First-principles data

DFT-PBE run on Sc9WCo3P (space group P63/mmc, no. 194) finished: a-axis length = 8.475 Å, lattice parameter c = 8.392 Å
PBE+U run on Li2CoOF3 (space group C2/m) finished: magnetic moment = 0.00 μB per atom
PET-OMAD-S (machine-learned potential) run on LiTaO3 (space group Cmcm), -2% biaxial strain in the (100) plane finished: ΔE vs. the undeformed cell = 6.823 meV/atom, direction-averaged in-plane stress σip (positive for tension) = -4.134 GPa
DFT-PBEsol run on ordered In0.4Ga0.2Al0.4Sb (space group Cm, no. 8), biaxial ε∥ = -4.5%, (001) plane finished: ΔE vs. the undeformed cell = 36.96 meV/atom, direction-averaged in-plane stress σip (positive for tension) = -4.237 GPa